First-principles data

With r2SCAN molecular dynamics, we obtain for the recoil ejection of SiH from the surface of HBr-modified Si(100) (0.8 HBr nm⁻² added to the bare p(2×2) buckled-dimer surface) (single 8.174 eV recoil event, entire SiH fragment knocked perpendicularly away from the surface, initially held by 3 Si–Si bonds with its Si atom 2.02 Å lower than the highest atom, lateral cell area 1.18 nm², 0 K) a vertical displacement of SiH at 100.93 fs of 3.53 angstrom, a vertical displacement of SiH at 127.48 fs of 4.00 angstrom, a vertical displacement of SiH at 161.19 fs of 4.52 angstrom, a vertical displacement of SiH at 198.42 fs of 5.00 angstrom and a vertical displacement of SiH at 260.73 fs of 5.50 angstrom.